DFT (PBEsol) gives a neutral Mg-on-Ti antisite in MgTi2Pt2 (space group P4/mbm) (30-atom cell) a D(E) averaged from about 0.4 eV below to about 0.4 eV above EF of 0.795 states/eV per atom.
DFT (PBEsol) gives LaZr4Se8 (space group R-3m) a D(E) averaged from about 0.4 eV below to about 0.4 eV above EF of 0.401 states/eV per atom.
PET-MAD-S 1.6 (machine-learned potential) gives Fr2ThI6 (space group P-3m1) a volume per atom of 52 Å^3/atom.
DFT (PBEsol) gives cadmium metaniobate (CdNb2O6) (space group C2/m) a volume per atom of 13 Å^3/atom.
DFT (PBEsol) predicts that the MgPd7Sb2As2(001) surface (space group C2/m) (t_film = 15.0 Å) (remark: doubtful) has an electron work function of 4.8 eV.
r2SCAN meta-GGA gives SrCa2Ni9 (space group R-3m) a calculated density of 6.606 g/cm³, a mean nearest-neighbour distance of 2.541 angstrom, a lattice constant a of 5.021 angstrom, a lattice constant c of 24.04 angstrom, a mean nearest-neighbour (NN) distance of calcium for a coordination number of 16 of 3.014 angstrom and a mean nearest-neighbour (NN) distance of strontium for a coordination number of 16 of 3.075 angstrom.
PET-OMAD-S (machine-learned potential) gives the (111) surface of MgGa3 (space group Pm-3m) (7.2 Å film) a surface energy γ of 0.6 J m-2.
HISS gives the (101) surface of NaAlH4 (space group I41/a) (13.5 Å film) a theoretical Eg (direct) of 6.141 eV.